Crystal  Symmetry  System  Functional  Remark  Result
Au5Ge  R32  -  HSE06  -  DOS within ~0.2 eV of E<sub>F</sub> 0.240 states/eV per atom
Ag2CdPbO4  P2/m  -  PBEsol  doubtful: it relaxed to a cell whose proportions differ from the given one's by over 8%  DOS within ~0.2 eV of E<sub>F</sub> 0.210 states/eV per atom
monoclinic B<sub>6</sub>CrTa<sub>4</sub>V  P2/m, no. 10  -  MACE-MPA-0 (machine-learned potential)  -  lowest zone-centre optic mode frequency (negative when imaginary) 129.6 cm-1
rhombohedral GaN<sub>2</sub>Sb  R-3m, no. 166  -  SevenNet-0 (machine-learned potential)  without LO-TO splitting  top zone-centre optical mode 579 cm-1
monoclinic AlCa<sub>4</sub>Ni<sub>4</sub>  C2/m, no. 12  under biaxial strain of -0.75% in the (010) plane  HISS  -  calculated energy gap 0.0 eV
rhombohedral Cd<sub>7</sub>HgS<sub>7</sub>Se  R3m, no. 160  -1% [0001] uniaxial strain  r2SCAN  -  V/N 26 Å^3/atom
monoclinic GaIn<sub>3</sub>O<sub>16</sub>P<sub>4</sub>  C2, no. 5  -  PBEsol  -  V/N 9 Å^3/atom
tetragonal HgMg<sub>3</sub>N<sub>2</sub>O  P4/mmm, no. 123  -  PBEsol  -  lowest zone-centre optic mode frequency (negative when imaginary) 106.9 cm-1
rhombohedral CGaNb<sub>2</sub>  R3m, no. 160  -  PBEsol  -  second-order elastic constant C<sub>13</sub> 133.7 GPa; second-order elastic constant C<sub>33</sub> 311.1 GPa; second-order elastic constant C<sub>44</sub> 136.5 GPa; Poisson's ratio (Hill) 0.242; longitudinal wave speed c<sub>L</sub> in a polycrystal 6.697 km/s; shear sound speed (polycrystalline) 3.907 km/s
In3GaPAs3  Cm  -1% biaxial strain in the (001) plane  r2SCAN  -  V/N 26 Å^3/atom
tetragonal CsLaO<sub>6</sub>Ti<sub>2</sub>  P4/mmm, no. 123  -  SevenNet-0 (machine-learned potential)  -  lowest zone-centre optic mode frequency (negative when imaginary) -257.0 cm-1
monoclinic AsNOTh<sub>2</sub>  Cm, no. 8  -  PBEsol  -  longitudinal wave speed c<sub>L</sub> in a polycrystal 4.902 km/s; shear sound speed (polycrystalline) 2.736 km/s; Debye characteristic temperature from elastic data 337.5 K
tetragonal Ca<sub>2</sub>O<sub>5</sub>Sc<sub>2</sub>  P4/mmm, no. 123  -  PBEsol  -  calculated energy gap 2.3 eV
tetragonal Co<sub>2</sub>CuNi  P4mm, no. 99  -  PET-OMat-S (machine-learned potential)  -  formation energy from the elements 0.1 eV/atom
β-MoSi<sub>2</sub>  P6<sub>2</sub>22, no. 180  uniaxial ε_[0001] = +3%, ε<sub>⊥</sub> = 0  HSE06  -  mean nearest-neighbour distance 2.602 angstrom; minimum distance from Mo to its nearest neighbors 2.612 angstrom; longest Mo–neighbour distance in the first coordination sphere 2.660 angstrom
SnTiPtSe6  P-31m  -  rev-vdW-DF2  -  V/N 23 Å^3/atom
rhombohedral Ba<sub>2</sub>BiSe<sub>6</sub>Ti  R-3, no. 148  -  r2SCAN  -  calculated density 5.717 g cm⁻³; mean nearest-neighbour distance 2.724 angstrom; a 7.687 angstrom; mean bond length between the Ba site and its 6 nearest neighbours 3.387 angstrom
In5Ga3P4As4  Cm  -  HSE06  -  calculated direct band gap 1.077 eV
kotulskite (PdTe)  -  -  r2SCAN  -  second-order elastic constant C<sub>13</sub> 78.02 GPa; second-order elastic constant C<sub>33</sub> 150.1 GPa; second-order elastic constant C<sub>44</sub> 15.43 GPa; Poisson's ratio (Hill) 0.414; longitudinal wave speed c<sub>L</sub> in a polycrystal 3.826 km/s; shear sound speed (polycrystalline) 1.466 km/s
triclinic C<sub>8</sub>H<sub>9</sub>NSe  P-1, no. 2  under biaxial strain of +1.5% in the (001) plane  HSEsol  doubtful  harmonic mean of the directional hole effective masses 1.414 m_0
rhombohedral AlCu<sub>2</sub>Sr<sub>2</sub>  R-3m, no. 166  under biaxial strain of -1.2% in the (0001) plane  OFR2  -  DOS within ~0.2 eV of E<sub>F</sub> 0.689 states/eV per atom
tetragonal Nb<sub>3</sub>Ru<sub>4</sub>Ta  P4/mmm, no. 123  -  r2SCAN  -  second-order elastic constant C<sub>33</sub> 359.2 GPa; second-order elastic constant C<sub>44</sub> 64.24 GPa; Poisson's ratio (Hill) 0.349; longitudinal wave speed c<sub>L</sub> in a polycrystal 5.571 km/s; shear sound speed (polycrystalline) 2.686 km/s; Debye characteristic temperature from elastic data 357.7 K
tetragonal AgCaSi<sub>2</sub>Zn  I-4m2, no. 119  -  PBEsol  -  second-order elastic constant C<sub>33</sub> 172.9 GPa; second-order elastic constant C<sub>44</sub> 57.50 GPa; Poisson's ratio (Hill) 0.256; longitudinal wave speed c<sub>L</sub> in a polycrystal 5.486 km/s; shear sound speed (polycrystalline) 3.142 km/s; Debye characteristic temperature from elastic data 397.0 K
CaInAlSe4  I-4  -2% biaxial strain in the (100) plane  HSE06  -  m<sub>e</sub>* 0.29 m_0